| formula | space group | method | mean LO phonon frequency ωLO [meV] |
|---|---|---|---|
| Mg2SeS | P-4m2 | r2SCAN | 48 |
| tin sesquioxide | R-3 | r2SCAN+rVV10 and r2SCAN | 65 |
| cubic calcium nitride | - | r2SCAN | 63 |
| In3GaP4 | P-43m | r2SCAN | 43 |
| zinc aluminum telluride | P-42m | r2SCAN+rVV10 and r2SCAN | 29 |
| strontium iodide | Pnma | r2SCAN+rVV10 and r2SCAN | 18 |
| GeSe2 | Fdd2 | r2SCAN+rVV10 and r2SCAN | 23 |
| AsS5F | P1 | r2SCAN+rVV10 and r2SCAN | 29 |
| IrNb3(PO4)6 | R3 | r2SCAN | 84 |
| LaYZn2As2O2 | P4mm | r2SCAN | 35 |
| BiCuO2 | P21/m | r2SCAN+rVV10 and r2SCAN | 37 |
| Ca4TiN4 | P-1 | r2SCAN | 64 |